Simulation summary

r2SCAN+rVV10 with HSE06 band edges run on tetragonal PbTiO3(100) contacted by hexagonal TaS2(0001) (remark: this method failed a lab check: a barrier's change between two metals on one substrate) finished: barrier height ΦBn = 2.59 eV, barrier height ΦBp = 0.272 eV
r2SCAN+rVV10 run on I4/mmm RbAgO(110) on Cmcm Ta3N5(001) finished: work of separation = 1.62 J m-2, shortest nearest-neighbour distance across the interface = 2.06 Å, interface dipole = -3.43 eV
r2SCAN+rVV10 with HSE06 band edges run on monoclinic LaNbO4(010) contacted by L10 MnPt(110) (remark: this method failed a lab check: a barrier's change between two metals on one substrate) finished: barrier height ΦBn = 0.986 eV, barrier height ΦBp = 4.28 eV
r2SCAN+rVV10 with HSE06 band edges run on monoclinic Ba2ZnO3(001)/hexagonal CuScO2(11-22) interface, coincidence cell 2 finished: valence band offset Ev(Ba2ZnO3) − Ev(CuScO2) = -1.66 eV, conduction band offset Ec(Ba2ZnO3) − Ec(CuScO2) = -0.846 eV
r2SCAN+rVV10 run on cubic BaF2(110) on orthorhombic InS(010), coincidence cell 4 finished: work of separation = 0.462 J m-2, shortest nearest-neighbour distance across the interface = 2.09 Å, interface dipole = -2.29 eV
r2SCAN+rVV10 run on Sn(100) on a X1 oxyorthosilicate-structured La2SiO5(−101) substrate (remark: this method failed a lab check: a work of adhesion's change between two substrates) finished: work of separation = 0.570 J m-2, metal–substrate work of adhesion Wa (not exceeding 2σ_metal) = 0.569 J m-2, contact angle θ = 92.4 deg
r2SCAN+rVV10 run on I4/mcm W5Si3(100) on R-3c AlF3(01-12) (remark: this method failed a lab check: work of separation) finished: work of separation = 0.597 J m-2
r2SCAN+rVV10 run on trigonal TiSe2(0001) on monoclinic YNbO4(010) (remark: this method failed a lab check: work of separation) finished: work of separation = 0.269 J m-2
r2SCAN+rVV10 with HSE06 band edges run on P4/nmm Bi2OS2(001) on Fm-3m PbSe(100) finished: valence band offset Ev(Bi2OS2) − Ev(PbSe) = -0.900 eV, conduction band offset Ec(Bi2OS2) − Ec(PbSe) = -0.271 eV
r2SCAN+rVV10 with HSE06 band edges run on zircon-type YVO4(110) contacted by fcc Au(111) (remark: this method failed a lab check: a barrier's change between two metals on one substrate) finished: barrier height ΦBn = 0.612 eV, barrier height ΦBp = 3.84 eV
r2SCAN+rVV10 run on orthorhombic V2B3(010) on monoclinic Sr2Ru3O10(110) finished: work of separation = 5.44 J m-2, shortest nearest-neighbour distance across the interface = 1.69 Å, work function difference (V2B3 minus Sr2Ru3O10) = -1.13 eV
r2SCAN+rVV10 run on Ga(010) on a N-ended TaN(11−21) (ε-TaN type) substrate finished: work of separation = 1.92 J m-2, metal–substrate work of adhesion Wa (not exceeding 2σ_metal) = 1.92 J m-2, contact angle θ = 63.2 deg, interface distance d_int = 1.33 Å
r2SCAN+rVV10 with HSE06 band edges run on R-3c AlF3(0001) on C2/c SnNb2O6(001) finished: valence band offset Ev(AlF3) − Ev(SnNb2O6) = -4.95 eV, conduction band offset Ec(AlF3) − Ec(SnNb2O6) = 3.31 eV
r2SCAN with HSE06 band edges run on PdIn on InAs(001) (remark: this method failed a lab check: a barrier's change between two contacts on one III–V crystal; this method failed a lab check: a barrier's change between two nitrides or other such compounds on Si or Ge) finished: barrier height ΦBn = -0.299 eV, barrier height ΦBp = 0.548 eV
r2SCAN+rVV10 run on trigonal SiO2(01-11) on rhombohedral Al2O3(01-12), coincidence cell 2 finished: work of separation = 1.46 J m-2, shortest nearest-neighbour distance across the interface = 1.56 Å, interface dipole = 0.715 eV
r2SCAN+rVV10 with HSE06 band edges run on 1L ZrS2/WSi2(110) (remark: this method failed a lab check: a barrier's change between two contacts, against spectra) finished: barrier height ΦBn = 0.378 eV, barrier height ΦBp = 1.61 eV
DFT (r2SCAN) run on Ca2Sn3O8 [R-3m, No. 166] finished: formation energy per atom = -2.3 eV per atom
r2SCAN+rVV10 run on P63mc CdSe(10-10) on Fm-3m LaP(100) finished: work of separation = 0.726 J m-2, shortest nearest-neighbour distance across the interface = 2.59 Å, interface dipole = 1.28 eV
DFT (r2SCAN) run on HfSnO4 [Cmmm, No. 65] finished: bulk modulus B = 216 GPa
r2SCAN with HSE06 band edges run on Ta3Co on amorphous ZrO2 (remark: a learned potential made the glass; doubtful) finished: barrier height ΦBp = 3.90 eV
r2SCAN+rVV10 with HSE06 band edges run on monoclinic In6S7(101)/rhombohedral InSe(0001) interface finished: valence band offset Ev(In6S7) − Ev(InSe) = 0.845 eV, conduction band offset Ec(In6S7) − Ec(InSe) = 0.426 eV
r2SCAN+rVV10 run on R-3m Sb(0001) on C2/m NiPS3(001) (remark: this method failed a lab check: work of separation) finished: work of separation = 0.240 J m-2
r2SCAN+rVV10 with HSE06 band edges run on trigonal Sm2O2S(01-11)/rhombohedral RbLaO2(10-14) interface (remark: 4f levels left out) finished: valence band offset Ev(Sm2O2S) − Ev(RbLaO2) = 0.439 eV, conduction band offset Ec(Sm2O2S) − Ec(RbLaO2) = -0.374 eV
a dielectric-dependent hybrid + spin-orbit coupling run on SrTi0.25Hf0.75O3/Sr0.5Ba0.5ZrO3 interface grown on SrTi0.25Hf0.75O3(001) finished: valence band offset Ev(SrHf0.75Ti0.25O3) − Ev(Ba0.5Sr0.5ZrO3) = 0.149 eV, calculated band gap of SrTi0.25Hf0.75O3 = 4.86 eV, calculated band gap of Sr0.5Ba0.5ZrO3 = 5.59 eV
r2SCAN+rVV10 run on tetragonal Ti4O5(100) on zircon-type HfSiO4(100) finished: shortest nearest-neighbour distance across the interface = 2.02 Å, interface dipole = -0.862 eV
r2SCAN+rVV10 with HSE06 band edges run on cubic BaTe(100) contacted by fcc Au(111) (remark: this method failed a lab check: a barrier's change between two metals on one substrate) finished: barrier height ΦBn = 0.816 eV, barrier height ΦBp = 1.23 eV
r2SCAN+rVV10 with HSE06 band edges run on P4/nmm LaSF(001) on C2/c Li3TaO4(010) finished: valence band offset Ev(LaSF) − Ev(Li3TaO4) = 1.01 eV, conduction band offset Ec(LaSF) − Ec(Li3TaO4) = -2.80 eV
r2SCAN+rVV10 run on InBr3 in bilayer form (remark: this method failed a lab check: normal stiffness) finished: kn = 37.9 GPa/nm
r2SCAN+rVV10 run on trigonal La2O3(0001) on rhombohedral KLaTe2(10-14) finished: work of separation = 0.872 J m-2, shortest nearest-neighbour distance across the interface = 2.15 Å, interface dipole = -0.652 eV
r2SCAN+rVV10 run on cubic V3Sn(111) on hexagonal MgB2(10-10) finished: work of separation = 5.91 J m-2, shortest nearest-neighbour distance across the interface = 2.19 Å, work function difference (V3Sn minus MgB2) = -1.13 eV
r2SCAN+rVV10 with HSE06 band edges run on orthorhombic Si2N2O(100)/hexagonal InGaO3(0001) interface finished: valence band offset Ev(Si2N2O) − Ev(InGaO3) = 1.42 eV, conduction band offset Ec(Si2N2O) − Ec(InGaO3) = 4.77 eV
r2SCAN+rVV10 with HSE06 band edges run on rhombohedral NaInS2(10-14)/orthorhombic FeP2(101) interface finished: valence band offset Ev(NaInS2) − Ev(FeP2) = -1.36 eV, conduction band offset Ec(NaInS2) − Ec(FeP2) = -0.174 eV